First-principles data

We ran optB88-vdW//rev-vdW-DF2 on the reaction RuCp2* → Ru(cyclo[CCHCHCHCH])(Cp)* + H* on Ru(10-15) precovered with 8.9 O per nm² (1.69 nm² surface supercell) (remark: the same calculation in rev-vdW-DF2 missed its lab check on clean surfaces' barriers; the layer rearranges into a higher form than its reference, and a lower one may exist; an adsorbate's ring lies on the surface, and has nearly left its metal; the layer has a lower arrangement that the search missed; the search may have missed a lower arrangement of the layer) and found that its activation barrier from the adsorbed reactant is 0.87 eV. When the reaction CH2C(O)CHCO* → CHC(O)CHCO* + H* on Rh(100) is calculated with rev-vdW-DF2 (remark: this method missed its lab check), the activation barrier from the adsorbed reactant is 0.96 eV. When the reaction HI* → H* + I* on Ir(111) precovered with 2.5 Me-amd per nm² (1.61 nm² cell, Me-amd: N,N'-dimethylacetamidinate) is calculated with r²SCAN+rVV10//rev-vdW-DF2 (remark: the same calculation in rev-vdW-DF2 missed its lab check on clean surfaces' barriers; the saddle is mainly another motion than the bond's breaking), the activation barrier from the adsorbed reactant is 0.23 eV and the reverse activation barrier from the separately adsorbed products is 2.26 eV. We ran r²SCAN+rVV10//rev-vdW-DF2 on the formation of 2 NH2* from N2H4* on Mo(110) at a precoverage of 1.8 CH2CHCHCH2 nm⁻² (1.12 nm² surface supercell) (remark: the same calculation in rev-vdW-DF2 missed its lab check on clean surfaces' barriers; the layer has a lower arrangement that the search missed) and found that its activation barrier from the adsorbed reactant is 0.35 eV, its reverse activation barrier from the separately adsorbed products is 3.65 eV and its energy of the transition state less that on the clean surface, both relative to the gas is 0.33 eV.